When monoclinic ordered Rb0.5Li0.5F in #15 (-1% axial strain in the [100] direction) is calculated with PBE, the electron band mass is 0.54 m₀. When trigonal ZrSi5C6 in #156 is calculated with PBEsol, the electron band mass is 0.77 m₀. We ran PBE on LaBiAl2O6 in P4/mmm and found that its electron band mass is 0.42 m₀. When orthorhombic Ti2N2O in #36 (biaxially strained by -0.75% in the (010) plane) is calculated with AM05, the electron band mass is 0.88 m₀. We ran GFN1-xTB (tight binding) on monoclinic ordered Zr0.25Ti0.75O2 in #8 (external pressure of 5 GPa) (remark: doubtful) and found that its electron band mass is 2.83 m₀. When triclinic SnK2Se3 in #2 is calculated with PBE, the electron band mass is 0.36 m₀. We ran revPBE on rhombohedral ordered Ge1.5Si1.5N4 in #166 and found that its electron band mass is 0.33 m₀. When monoclinic AlScGaInO6 in #8 (+2.4% equibiaxial strain in (001), other strain components zero) is calculated with PBE, the electron band mass is 0.33 m₀. We ran PBE on trigonal HfGeSi2O8 in #156 and found that its electron band mass is 0.69 m₀. We ran PBEsol on orthorhombic ZrHfSr2O6 in #25 (external pressure of 3 GPa) and found that its electron band mass is 0.56 m₀. When monoclinic Sn2Ge2SeS2Te in #6 (+0.8% axial strain in the [001] direction) is calculated with LDA, the electron band mass is 0.45 m₀. We ran PBE on orthorhombic HgCs2S2 in #55 and found that its electron band mass is 0.53 m₀.